Within HSE06-D3(BJ)//r2SCAN+rVV10, the reaction SiMe2(C2H4CF3)(NMe2) → SiMe2(C2H4CF3)* + NMe2* (SiMe2(C2H4CF3)(NMe2) = (dimethylamino)dimethyl(3,3,3-trifluoropropyl)silane) on a-HfO2 with an OH site density of 6.7 sites/nm² (1.19 nm² periodic slab model) (remark: r2SCAN+rVV10 missed its lab check on barriers; one patch of a glass that a learned potential made; other bonds change too; the saddle covers only part of the step) is found to have a transition-state energy relative to the adsorbed state of 0.96 eV and a TS energy relative to separated reactants of -0.48 eV. W(CO)6 adsorbed on a full inhibitor layer of aniline (bound by aniline → C6H6N* + ½ H2; 4.5 per nm²) on TiN (100), bare (1.78 nm² periodic slab model) was studied in rev-vdW-DF2//r2SCAN+rVV10 (remark: not checked against measurements; its electronic state is in doubt), where its adsorption energy of the intact molecule, negative when bound equals -0.24 eV. H2 adsorbed on a full inhibitor layer of butylphosphonic acid (bound by BuPO3H2 + H* → PC4H10O3* + H2; 5.1 per nm²) on dimerized Si(100)-(2×1) surface saturated with one H atom per dimer atom (1.18 nm² periodic slab model) was studied in transition-state theory on HSE06-D3(BJ)//r2SCAN+rVV10 (remark: r2SCAN+rVV10 missed its lab check on layers' densities and losses), where its lg(k_des/s⁻¹), molecular desorption, T = 150 °C equals 12.2, its lg(k_des/s⁻¹), molecular desorption, T = 250 °C equals 12.2, its lg(k_des/s⁻¹), molecular desorption, T = 350 °C equals 12.2 and its lg(k_des/s⁻¹), molecular desorption, T = 450 °C equals 12.1. The reaction Ru(acac)2* + H2 → RuH(acac)* + Hacac on amorphous Si3N4 with 4.3 NH2 and 4.3 NH per nm², carrying the product of N-H* + Ru(acac)3 → N-Ru(acac)2* + Hacac (2.33 nm² periodic slab model) was studied in HSE06-D3(BJ)//r2SCAN+rVV10 (remark: not checked against measurements; its edge-sharing tetrahedra may be unusually reactive; one patch of a glass that a learned potential made; the slab has a lower form), where its reaction energy to the adsorbed products, relative to the separated reactants equals 0.59 eV, its overall reaction energy, separated reactants to separated products equals 1.50 eV and its desorption energy of the gaseous by-product equals 0.91 eV. Within transition-state theory on r2SCAN+rVV10, the reaction Ru(tmm)(CO)3 → Ru(tmm)(CO)2* + CO* (Ru(tmm)(CO)3 = tricarbonyl(trimethylenemethane)ruthenium) at a full inhibitor layer of (dimethylamino)trimethylsilane (bound by SiMe3(NMe2) → SiC5H14N* + ½ H2; 2.0 per nm²), less one molecule per cell, on bare copper(100) (1.01 nm² slab cell, gas phase at 10 Pa) (remark: not checked against measurements; with estimated vibrations) is found to have an Arrhenius activation energy for reaction from the adsorbed state (250 °C) of 0.35 eV, a lg(A/s⁻¹) for the forward reaction of the adsorbed reactant, T = 250 °C of 13.1, a lg(k/s⁻¹) for the reaction starting from the adsorbed state, 250 °C of 9.7, a log10(k_rev/s⁻¹) at 250 °C of 5.4 and a lg(r_f / s⁻¹) per site, reverse reaction excluded, T = 250 °C of 4.2. Within transition-state theory on optB88-vdW//r2SCAN+rVV10, the reaction O-[C3H9Si]* + LaCp3 → O-La(C5H5)2* + [C3H9Si]C5H5 (LaCp3 = tris(cyclopentadienyl)lanthanum) at a full inhibitor layer of (dimethylamino)trimethylsilane (bound by SiMe3(NMe2) + H* → SiC3H9* + C2H7N; 2.8 per nm²) on a-SiO2 with an OH site density of 4.1 sites/nm² (1.45 nm² slab cell, gas phase at 10 Pa) (remark: not checked against measurements; a higher saddle may lie on the way; from a constrained structure, not a true saddle; one patch of a glass that a learned potential made; the slab has a lower form; the true top may be higher; with estimated vibrations) is found to have a lg(k/s⁻¹) for the reaction starting from the adsorbed state, 250 °C of -11.5, a log10(k_rev/s⁻¹) at 250 °C of 3.6 and a lg of the reactive collision probability at the surface at 250 °C of -19.5. Within r2SCAN+rVV10, the reaction Hf(MeCp)2Me(OMe) → Hf(MeCp)2(OMe)* + Me* (Hf(MeCp)2Me(OMe) = methoxo(methyl)bis(methylcyclopentadienyl)hafnium) at a full inhibitor layer of butanethiol (bound by BuSH → C4H9S* + ½ H2; 6.1 per nm²), less one molecule per cell, on bare tungsten(110) (1.48 nm² periodic slab model) (remark: not checked against measurements; from a constrained structure, not a true saddle; the reference layer relaxed to a lower form) is found to have a TS energy relative to separated reactants of 5.28 eV, a transition-state energy relative to the adsorbed state of 6.00 eV and a shift of the transition-state energy by the inhibitor, inhibited less uninhibited surface, each at its best site of 8.37 eV. Within optB88-vdW//r2SCAN+rVV10, the reaction [C2H3O2]* + HfCp2Me2 → Me* + [C2H3O2]Hf(C5H5)2Me* (HfCp2Me2 = bis(cyclopentadienyl)dimethylhafnium) at a full inhibitor layer of acetic acid (bound by AcOH → C2H3O2* + ½ H2; 7.6 per nm²), less one molecule per cell, on bare ruthenium(0001) (1.57 nm² periodic slab model) (remark: not checked against measurements; an unconfirmed saddle) is found to have a TS energy relative to separated reactants of 1.47 eV and a transition-state energy relative to the adsorbed state of 2.11 eV. Bis(acetylacetonato)dioxomolybdenum adsorbed on a full inhibitor layer of (dimethylamino)trimethylsilane (bound by SiMe3(NMe2) + H* → SiC3H9* + C2H7N; 2.7 per nm²) on amorphous Al2O3 with 7.2 OH per nm² (1.11 nm² cell) was studied in r2SCAN+rVV10 (remark: one patch of a glass that a learned potential made; the slab has a lower form), where its minimum O(molecule)–H(surface) distance equals 2.08 Å, its z(Mo, precursor) − z(top heavy atom, undisturbed layer) equals 0.1 Å and its net Bader charge on the adsorbed molecule equals -0.02 e. MoO2Cl2 adsorbed on a full inhibitor layer of 1-octanethiol (bound by OctSH → C8H17S* + ½ H2; 5.9 per nm²), less one molecule per cell, on bare Mo(110) (1.54 nm² cell) was studied in rev-vdW-DF2//r2SCAN+rVV10 (remark: not checked against measurements; it binds more strongly between the inhibitors; the adsorbed precursor has a lower state, perhaps behind a barrier; the reference layer relaxed to a lower form), where its adsorption energy of the intact molecule, negative when bound equals -0.61 eV. H2 adsorbed on wurtzite CoO(0001) with 5.7 bridging OH per nm² (a model of cobalt's native oxide), carrying the product of MoOF4 → MoOF3* + F* (1.40 nm² periodic slab model) was studied in optB88-vdW//r2SCAN+rVV10 (remark: not checked against measurements; the precursor's own reaction is doubtful; this method nearly closes the oxide's gap), where its adsorption energy of the intact molecule, negative when bound equals -0.11 eV.